amorphous InGaZnO₄ (a-InGaZnO₄), O atom (bonded to 1 In, 1 Ga and 1 Zn; 3.42 Å from the defect) at interstitial H (charge -1; as a hydroxyl; nearest metals Zn at 2.2 Å, Zn at 2.3 Å, Ga at 2.4 Å, In at 2.7 Å and In at 3.0 Å)
functional: LAK on r2SCAN geometries
remark: such values missed their lab check; a learned potential made the glass; it may ionize in a larger cell; metals trap two of the electrons, and in HSE06 such forms are almost never as stable as charge +1; includes a lasting rearrangement of the glass
oxygen-17 quadrupolar coupling C_Q: 3.90 MHz

a-SiO₂ (4.1 OH/nm²), surface O atom (bonded to 2 Si, and to Al of the adsorbate; 1.0 Å below the adsorbate-free surface's top heavy atom) beside reacted AlHMe2 (split into C2H6Al (on O) and H (on Si)), coverage 0.69 × 10¹⁴ cm⁻²
functional: HSE06 ΔSCF on r2SCAN+rVV10 geometries
remark: its lab check passed, but had no case like this; one small patch, and a learned potential made the glass; the surface is metastable, as it has a lower form; other products may be lower
O 1s core-electron binding energy (CEBE) from the adsorbate-free substrate's vacuum level on a scale anchored to one measured line: 539.19 eV
oxygen 1s core-electron binding energy shift (ΔCEBE) from the same level in the substrate: 1.02 eV